## Cu3PS4 (I-42m, no. 121)
optB88-vdW results
remark: doubtful: it includes the strain energy of another functional's geometry
enthalpy of formation: -0.37 eV/atom

## TaPtNi2 (P4/mmm)
RPA@PBEsol results
remark: doubtful: it includes the strain energy of another functional's geometry
enthalpy of formation: -0.36 eV/atom

## Hf4Si2CP (P-3m1, no. 164)
DFT-PBEsol results
enthalpy of formation: -0.85 eV/atom

## Ni2In-type Co2Ge
RPA@PBEsol results
remark: doubtful: it includes the strain energy of another functional's geometry
enthalpy of formation: 0.00 eV/atom

## W3Co2Cu3 (P-62m, no. 189)
DFT (r2SCAN) results
enthalpy of formation: 0.39 eV/atom

## LuMnRuGe2 (I-4m2, no. 119)
DFT-PBEsol results
enthalpy of formation: -0.54 eV/atom

## Ca2GeS4 (P2_1/m, no. 11)
DFT (LDA) results
remark: doubtful: it includes the strain energy of another functional's geometry
enthalpy of formation: -1.45 eV/atom

## TiAl3 (Fm-3m)
MACE-MPA-0 (machine-learned potential) results
enthalpy of formation: 0.07 eV/atom
observed: TiAl3 (I4/mmm): formation enthalpy = -142.26 kJ/mol (298 K)

## CB4Cl6O (R3m)
MS1 results
remark: doubtful: it includes the strain energy of another functional's geometry
enthalpy of formation: -0.74 eV/atom

## Zr2NiGeSi (C2/m, no. 12)
r²SCAN+rVV10 results
remark: doubtful: it includes the strain energy of another functional's geometry
enthalpy of formation: -0.94 eV/atom

## PbSn2HgS4 (Cmmm, no. 65)
hybrid DFT (HSE06) results
remark: doubtful: it includes the strain energy of another functional's geometry
enthalpy of formation: -0.29 eV/atom

## LiCu2TaSeS3 (Ima2)
TM results
remark: doubtful: it includes the strain energy of another functional's geometry
enthalpy of formation: -0.73 eV/atom

## Pb6CdS7 (I4/mmm, no. 139)
SOGGA results
remark: doubtful: it includes the strain energy of another functional's geometry
enthalpy of formation: -0.50 eV/atom

## Cs2BaTe2 (Ibam, no. 72)
PET-OMAD-S+D3(BJ) (machine-learned potential) results
enthalpy of formation: -1.18 eV/atom

## Rh8Ag (I4/mmm)
optPBE-vdW results
enthalpy of formation: 0.25 eV/atom

## HfB12 (Fm-3m, no. 225)
BEEF-vdW results
enthalpy of formation: -0.20 eV/atom